{"formula": "monoclinic Ni(VO)₂(PO₄)₂", "sg": "P2₁/c", "xc": "r2SCAN+U", "rigidity modulus [GPa]": 61.1, "E [GPa]": 155, "Poisson's ratio": 0.26, "theoretical density [g/cm3]": 3.75, "B [GPa]": 103, "Ranganathan–Ostoja-Starzewski anisotropy index": 0.60}
{"formula": "cubic cadmium peroxide", "xc": "DFT (r2SCAN)", "rigidity modulus [GPa]": 39.4, "E [GPa]": 107, "Poisson's ratio": 0.36, "theoretical density [g/cm3]": 6.39, "B [GPa]": 126, "Ranganathan–Ostoja-Starzewski anisotropy index": 0.08}
{"formula": "monoclinic Sr₂ZnSi₂", "sg": "C2/m", "xc": "DFT (r2SCAN)", "rigidity modulus [GPa]": 36.1, "E [GPa]": 86.5, "Poisson's ratio": 0.20, "theoretical density [g/cm3]": 3.87, "B [GPa]": 46.9, "Ranganathan–Ostoja-Starzewski anisotropy index": 0.38}
{"formula": "orthorhombic ZnVO₃", "sg": "Cmcm", "xc": "r2SCAN+U", "rigidity modulus [GPa]": 29.9, "E [GPa]": 83.4, "Poisson's ratio": 0.40, "theoretical density [g/cm3]": 3.92, "B [GPa]": 133, "Ranganathan–Ostoja-Starzewski anisotropy index": 3.6}
{"formula": "TiV4W5", "sg": "P4/mmm", "xc": "DFT (r2SCAN)", "rigidity modulus [GPa]": 50.9, "E [GPa]": 143, "Poisson's ratio": 0.40, "theoretical density [g/cm3]": 13.2, "B [GPa]": 242, "Ranganathan–Ostoja-Starzewski anisotropy index": 0.54}
{"formula": "tetragonal Gd₄Cu₂O", "sg": "I4/mmm", "xc": "DFT (r2SCAN)", "rigidity modulus [GPa]": 26.4, "E [GPa]": 70.5, "Poisson's ratio": 0.34, "theoretical density [g/cm3]": 8.26, "B [GPa]": 72.2, "Ranganathan–Ostoja-Starzewski anisotropy index": 0.28}
{"formula": "YMoN3", "sg": "Cmcm", "xc": "DFT (r2SCAN)", "rigidity modulus [GPa]": 74.8, "E [GPa]": 193, "Poisson's ratio": 0.29, "theoretical density [g/cm3]": 5.57, "B [GPa]": 151, "Ranganathan–Ostoja-Starzewski anisotropy index": 0.40}
{"formula": "orthorhombic Sc₆FeRh₅", "sg": "Immm", "xc": "DFT (r2SCAN)", "rigidity modulus [GPa]": 65.9, "E [GPa]": 171, "Poisson's ratio": 0.30, "theoretical density [g/cm3]": 7.13, "B [GPa]": 141, "Ranganathan–Ostoja-Starzewski anisotropy index": 0.16}
{"formula": "monoclinic BaSbBr", "sg": "P2₁/m", "xc": "r2SCAN+rVV10", "rigidity modulus [GPa]": 22.0, "E [GPa]": 54.6, "Poisson's ratio": 0.24, "theoretical density [g/cm3]": 5.55, "B [GPa]": 34.9, "Ranganathan–Ostoja-Starzewski anisotropy index": 0.43}
{"formula": "Rb6Te2O9", "sg": "C2/c", "xc": "DFT (r2SCAN)", "rigidity modulus [GPa]": 12.2, "E [GPa]": 32.3, "Poisson's ratio": 0.32, "theoretical density [g/cm3]": 4.28, "B [GPa]": 30.3, "Ranganathan–Ostoja-Starzewski anisotropy index": 1.2}
{"formula": "cubic LaNi₄Sn₁₂", "sg": "Im3̄", "xc": "DFT (r2SCAN)", "rigidity modulus [GPa]": 31.8, "E [GPa]": 84.2, "Poisson's ratio": 0.33, "theoretical density [g/cm3]": 7.71, "B [GPa]": 80.5, "Ranganathan–Ostoja-Starzewski anisotropy index": 0.82}
{"formula": "tetragonal Ca₂Ni₄AlGe₃", "sg": "P4̄m2", "xc": "DFT (r2SCAN)", "rigidity modulus [GPa]": 40.8, "E [GPa]": 109, "Poisson's ratio": 0.33, "theoretical density [g/cm3]": 5.77, "B [GPa]": 105, "Ranganathan–Ostoja-Starzewski anisotropy index": 0.81}